{"formula": "Si(100)-(2×1):Cl with one Cl on each dimer atom", "case": "etch step (*Si)2(*SiCl)Si• + HBr(g) → (*Si)2(*SiCl)SiBr + H(g) (the dangling bond taking Br from HBr), 1.18 nm² cell", "xc": "transition-state theory on r²SCAN+rVV10", "remark": "this method missed its lab check on barriers; semilocal DFT tends to lower or remove radicals' barriers", "log10 r (r in s⁻¹ per free site) from the gas phase at 1 Torr, 25 °C": -0.1, "log10 r (r in s⁻¹ per free site) from the gas phase at 1 Torr, 250 °C": 1.7, "log10 r (r in s⁻¹ per free site) from the gas phase at 1 Torr, 600 °C": 2.8, "log10 of the rate constant (s⁻¹) from the adsorbed state at 25 °C": 5.6, "log10 of the rate constant (s⁻¹) from the adsorbed state at 250 °C": 8.8}
{"formula": "hydroxylated α-cristobalite SiO2(101) with 4.9 single silanols per nm²", "case": "reaction O-Hf(OMe)3* + H → O-Hf(OMe)2* + MeOH (ligand's removal by a hydrogen atom; following O-H* + Hf(OMe)4 → O-Hf(OMe)3* + MeOH; the grafted Hf is bonded to one O and one OH of the surface), 1.63 nm² cell", "xc": "transition-state theory on r²SCAN+rVV10", "remark": "not checked against measurements; the products lie above the transition state", "log10 r (r in s⁻¹ per free site), from the gas phase at 1 Torr and 100 °C": 0.0, "log10 r (r in s⁻¹ per free site), from the gas phase at 1 Torr and 200 °C": 1.0, "log10 r (r in s⁻¹ per free site), from the gas phase at 1 Torr and 300 °C": 1.7, "log10 r (r in s⁻¹ per free site), from the gas phase at 1 Torr and 400 °C": 2.1}